First-principles data

Compound	Symmetry	Case	Functional	Superconducting temperature by isotropic Eliashberg theory [K]
Al3 Ru1 Sc4	Im-3m, #229	-	isotropic Eliashberg theory in PBEsol	11.0
Sr3Nb4O12	Im-3	-	isotropic Eliashberg theory in r2SCAN	0.0
Ti3Al	P63/mmc	-	isotropic Eliashberg theory in PBEsol	0.0
Al2 Sc2 Zn15	R-3m, #166	-	isotropic Eliashberg theory in r2SCAN	0.0
Pt2CuIn	P4/mmm	-	isotropic Eliashberg theory in r2SCAN	0.0
Ge1 Ho1 Pt1	Pnma, #62	-	isotropic Eliashberg theory in PBEsol	0.7
Sc1 Zr7	P-6m2, #187	spin-orbit: if heavy	isotropic Eliashberg theory in r2SCAN	0.2
Mo2AlC MAX phase	-	-	isotropic Eliashberg theory in r2SCAN	0.3
Hf3 Os1	I-42m, #121	-	isotropic Eliashberg theory in PBEsol	7.5
Tb2SeS	R3m	-	isotropic Eliashberg theory in r2SCAN	0.0
ScTi2N3	P-3m1	spin-orbit: if heavy	isotropic Eliashberg theory in r2SCAN	4.9
Ag1 Si1 Y1	P-62m, #189	-	isotropic Eliashberg theory in PBEsol	0.0